vapor-phase AlH₂(CF₃) splitting into neutral AlH₂ and CF₃ fragments by PBE0-D3(BJ)//ωB97X-D3(BJ) (remark: not checked against measurements) -> bond dissociation energy D_0 3.15 eV
the gas-phase dissociation POCl2 → POCl + Cl by r2SCAN-D4//ωB97X-D3(BJ) (remark: not checked against measurements) -> bond dissociation energy D_0 1.97 eV
layered hexagonal phase of AlN with a boron cation fraction of 8.33%, constrained to stay flat, ε_xx = ε_yy = +3% referred to the wurtzite phase's (0001) plane, one SQS realization, Al₄₄B₄N₄₈ by GGA-PBEsol (remark: not checked against measurements) -> a-axis lattice parameter 3.162 Å, c lattice parameter 4.374 Å
reaction SnHBr₃(g) → SnHBr₂(g) + Br(g) by r2SCAN-D4//ωB97X-D3(BJ) (remark: not checked against measurements) -> bond dissociation energy D_0 3.11 eV
CHCHCH* → C₂H₂* + CH* on Mo(110) by harmonic transition-state theory on optB88-vdW//rev-vdW-DF2 (remark: the same calculation in rev-vdW-DF2 missed its lab check on barriers) -> log10(k_1/s⁻¹), forward step, T = 200 °C 11.1, log10(k_1/s⁻¹), forward step, T = 300 °C 11.5, log10(k_1/s⁻¹), forward step, T = 400 °C 11.7, log10 of the reverse rate coefficient in s⁻¹ per surface site at 300 °C, for unit coverages of the reacting species 0.7
an adatom of Bi on free-standing monolayer InSe by r2SCAN+rVV10 (remark: not checked against measurements) -> binding energy of the free neutral atom to the sheet (positive if bound) 0.28 eV
Al(CH₃)₂Cl* → Al(CH₃)₂* + Cl* on Rh(211) by optB88-vdW//rev-vdW-DF2 (remark: this method puts whole depositions too far uphill) -> surface reaction energy ΔE, each adsorbate in its own cell -0.43 eV
acetylacetone (enol) adsorbed on TiN(111), with a full layer of NH in the places of the next N, adsorbed without dissociation, 1.08/nm² by r2SCAN+rVV10 (remark: not checked against measurements; an idealized termination) -> energy of adsorption, negative when adsorption is favorable -0.63 eV
Si, Ag–H defect pair (Ag_Si–Hᵢ), charge +1, spin 1/2, about C1 symmetry, nucleus: Ag with 1 H at 1.77 Å and 4 Si at 2.40 to 2.77 Å, part of the defect, 2.52 Å from the atom with the most spin by HSE06 (remark: transition-metal guests' couplings missed their lab check) -> a_iso(¹⁰⁷Ag) 10.9 MHz, silver-107 anisotropic hyperfine interaction parameter b (with A∥ = a + 2b) -17.3 MHz
a single Co adatom on one layer of pseudomorphic Co on Cu(111) by GGA-PBEsol (remark: not checked against measurements; the added element's arrangement is assumed) -> hopping barrier along the easiest diffusion direction 0.127 eV
two-atom system of uncharged I and Hf in free space, Φ = V/V_C, with V_C the bare-nucleus Coulomb repulsion, lowest electronic state found by scalar-relativistic r2SCAN (remark: not checked against measurements) -> interatomic screening function at 0.9 Å separation 0.00754, interatomic screening function at 1 Å separation 0.00540
hexagonal La₂O₃ (P3̄m1), F–Si defect pair (F_O–Si_La), most stable configuration of each charge state by DD-r2SCAN (remark: not checked against measurements) -> Ω_rel at q = 0 3.3 Å^3, strain derivative of the formation energy in charge state 0 under tensile biaxial strain in the (001) plane 24 meV/%, lowest slope of formation energy vs. tensile strain among defect orientations, uniaxial stress along [100], charge 0 -9 meV/%, dE_f/dε for uniaxial stress ∥ [100] (ε > 0 in tension, q = 0, max. over orientations) 12 meV/%
F-loss channel forming AsOF₂⁻ in DEA to gaseous AsOF₃ by r2SCAN-D4//ωB97X-D3(BJ) (remark: not checked against measurements) -> thermochemical threshold E_th(0 K) 0.34 eV
reaction Ru(CH3C(O)CHC(CH2)O)(acac)2* → Ru(acac)2* + CH3C(O)CHC(CH2)O* on Ru(0001) precovered with 15.7 Si per nm², 1.59 nm² cell, acac: acetylacetonate by r2SCAN+rVV10//rev-vdW-DF2 (remark: the same calculation in rev-vdW-DF2 missed its lab check on clean surfaces' barriers; the search may have missed a lower arrangement of the layer) -> energy barrier for the surface reaction from the adsorbed initial state 0.38 eV, E_a,rev (from separately adsorbed products) 2.83 eV
Al (Fm3̄m), open ledge with line direction [112̄] on the (111)-oriented surface, no reconstruction, monolayer-high, from the (132) vicinal surface with 5.7 Å wide terraces by r2SCAN+rVV10 on rescaled PBEsol geometries (remark: this method missed its lab check) -> step formation energy E_step per unit cell along the step 507 meV, step energy per unit length 104.0 meV/Å
the transition state of the gas-phase reaction Si(CH3)3(OCH3) + Si(NH2)4 → Si(CH3)3(NHSi(NH2)3) + CH3OH, singlet path; second reactant: a molecular model of an amino group; surface modeled: silicon nitride by ωB97X-D3(BJ) -> unsigned imaginary frequency ν_i 240 cm⁻¹, sum of Hirshfeld charges on the atoms of the first reactant -0.24 e